Simulation summary

crystal & system & method & remark & result \\
\hline
NaCl-type MgO with 1 Be substituted for Mg per 16 formula units & (111) film at -1% biaxial strain, space group Cm, pseudocubic axes a ≤ b ≤ c & r²SCAN+rVV10 & not checked against measurements & cell parameter a 4.153 Å; lattice parameter b 4.153 Å; lattice constant c 4.166 Å; volume per f.u. 17.96 Å^3; maximum absolute deviation of the lattice angles α, β, γ from 90° 0.8 degrees \\
ZB GaN containing 20.8% scandium (cation basis) & stress-free, Ga38Sc10N48 SQS supercell, one configuration & DFT-PBEsol & - & unit-cell parameter a 4.571 Å \\